* WSTe (R3m), sheet, 3 layers: r²SCAN+rVV10 (remark: doubtful) work function Φ 3.02 eV
* CdI2-type platinum diselenide, free-standing 2D crystal, 2 layers: LDA E_vac − E_CBM 4.90 eV
* MgCdZnTe3 (P63mc), Se substituting for Te (next to 1 Cd and 3 Mg), 1 in 18: HSE06@PBE calculated largest Eg near the Fermi energy 1.803 eV, calculated gap between the highest occupied and lowest unoccupied levels 1.803 eV
* Nb₄C₃ (R3m): PBEsol mean density of states in a window of roughly ±0.2 eV centred on EF 0.438 states/eV per atom
* In₂Ga₄Sb₃As₃ (P3m1), neutral arsenic antisite on the antimony site (As(Sb)) (site 2 of 3), 36-atom cell, from the pure elements: PBE formation energy E_f -0.30 eV
* β-tin nitride: r²SCAN heat of formation 0.21 eV per atom
* Tl₃AlGa₂Se₅Te (Cm): PBE+D3(BJ) bulk modulus B 27 GPa
* rock-salt PbSe (Fm-3m), (001) surface, 9.2 Å film: PBE+SOC E_vac − E_CBM 4.17 eV [expt.: PbSe (Fm-3m): electron affinity 4.2 eV]
* KNa₃Te₂ (P4̄m2): PBE relative permittivity εr (electronic contribution, averaged over directions) 4.135, long-wavelength refractive index n∞ averaged over polarisation directions 2.033
* HfZrO4 (I41/a): PBEsol atomic volume 10.9 A^3/atom
* Mg₃Zn₂CdTe₆ (P31m), (101̄0) facet, 20.1 Å film: MACE-MPA-0 (machine-learned potential) γ_surf 0.21 J/m2
* Sb₃GaSeS₃Te₂ (Cm), free-standing 2D crystal, 1 layer: r²SCAN+D4 calculated minimum vertical band gap 0.745 eV
* LaOs₂Si₂ (I4/mmm), (100) facet, 6.3 Å film: r²SCAN γ_surf 2.31 J/m2
* FeNiB₂ (P2₁/m): PBEsol mean density of states in a window of roughly ±0.2 eV centred on EF 0.387 states/eV per atom
* V6Bi3Sb (R3m): MS2 (remark: doubtful: it includes the strain energy of another functional's geometry) heat of formation -0.02 eV per atom
* Al₃Sb₂P (I4̄m2), (100) facet, 4.2 Å film: PBE E_vac − E_CBM 3.82 eV